Computed values

- zero-bias junction of FE Hf<sub>0.5</sub>Zr<sub>0.5</sub>O<sub>2</sub>(001) (Pca2_1) with Ti-terminated TiN(111) on both sides, 8 cation planes thick, ordered alloy, rock-salt TiN strained to fit the film, abrupt single-domain model, polarization counted from cubic fluorite, polarized from bottom to top, with one O vacancy between cation planes 5 and 6 from the bottom, on a site that is threefold in the bulk, one per 79 Å², neutral cell, planes counted from the interface that the polarization points away from: r2SCAN+rVV10 (remark: not checked against measurements; the film became distorted at an interface) cation ⟨q<sub>Bader</sub>⟩ in cation layer 7 2.54 e, cation ⟨q<sub>Bader</sub>⟩ in cation layer 8 1.96 e
- shorted parallel-plate capacitor made of (0001)-oriented WZ Al<sub>0.67</sub>Sc<sub>0.33</sub>N and (111)-oriented, titanium-terminated TiN electrodes, 8 cation planes thick, ordered alloy with zigzag chains of the rarer cation, rock-salt TiN strained to fit the film, abrupt single-domain model, with Sc in place of all the outermost cations at its top interface, polarized toward the top interface, planes counted from the interface that the polarization points away from: r2SCAN+rVV10 (remark: not checked against measurements; the electrode is strained by up to 5.6%) cation ⟨q<sub>Bader</sub>⟩ in cation layer 7 1.90 e, cation ⟨q<sub>Bader</sub>⟩ in cation layer 8 1.63 e